Simulation summary

Al2 Au3 in R-3m, (0001) slab, thickness t = 10.3 Å by HISS -> density of states within about 0.2 eV of the Fermi level 0.292 states/eV per atom
Co8 Fe1 Ni3 in P-31m, (10-10) slab, thickness t = 7.4 Å by optB88-vdW -> density of states within about 0.2 eV of the Fermi level 1.224 states/eV per atom, spin polarisation near the Fermi level -79.95 %, largest spin moment on one atom 2.550 μB
Ni1 Pd1 Sb2 Sr1 in P4/nmm, (100) slab, thickness t = 6.8 Å by DFT-r2SCAN -> density of states within about 0.2 eV of the Fermi level 0.738 states/eV per atom
SnGe7C2 in I-4m2 by HISS (remark: doubtful) -> density of states within about 0.2 eV of the Fermi level 0.160 states/eV per atom
P1 S2 Sc4 Si1 in I-4m2, (100) slab, thickness t = 13.1 Å by DFT (LDA) -> density of states within about 0.2 eV of the Fermi level 0.256 states/eV per atom
TiNb7 in I4/mmm, (100) surface, 9.2 Å film by DFT-r2SCAN -> density of states within about 0.2 eV of the Fermi level 1.421 states/eV per atom
Nb4 Pt1 Ta5 in P4/mmm, (101) slab, thickness t = 9.6 Å by r2SCAN+SOC -> density of states within about 0.2 eV of the Fermi level 0.939 states/eV per atom
Al1 Si2 Zr2, (100)-oriented film, ≈8-Å-thick layer, indices in the ordered crystal's lattice basis by N12-SX -> density of states within about 0.2 eV of the Fermi level 0.347 states/eV per atom
SrCa2Au in P4mm by r2SCAN+SOC -> density of states within about 0.2 eV of the Fermi level 0.868 states/eV per atom, mean Fermi velocity 3.450 10⁵ m/s
Ni1 Pt1 Ta4 in P4/mcc, (101) slab, thickness t = 3.9 Å by DFT-HSE06 -> density of states within about 0.2 eV of the Fermi level 0.777 states/eV per atom
Ag1 Al2 Au2 Mg1 in P-3m1 by N12 -> density of states within about 0.2 eV of the Fermi level 0.261 states/eV per atom
Co1 Cu2 Pt1 in I-4m2, (100) slab, thickness t = 5.5 Å by DFT-r2SCAN -> density of states within about 0.2 eV of the Fermi level 0.470 states/eV per atom, spin polarisation near the Fermi level -36.72 %, largest spin moment on one atom 2.136 μB